First-principles data

Calculations on Pt2P3N (P2_1, monoclinic) with HISS (remark: doubtful) yield a hole effective mass (harmonic mean over directions) of 0.266 m_e.
With HSE06, we obtain for Ca2Rh2Mg (Immm) a cell volume per atom of 21.3 Å³ per atom.